Calculated properties

* h-boron nitride (space group P6_3/mmc), B-site vacancy paired with a substitutional O impurity at the N site (V_B–O_N), at the measured lattice, charge 0, spin 1, about C2v symmetry, nucleus: B with 3 N at 1.40 to 1.45 Å, 1.4 Å from the atom with the most spin, mean of 2 alike: DD-PBE0 on HSE06 geometries isotropic component of the boron-11 hyperfine interaction -6.38 MHz, ¹¹B anisotropic hyperfine constant b (A∥ = a + 2b) 3.57 MHz, boron-11 quadrupole coupling constant (QCC) 3.50 MHz, Voronoi atomic spin population ρ 0.006 electrons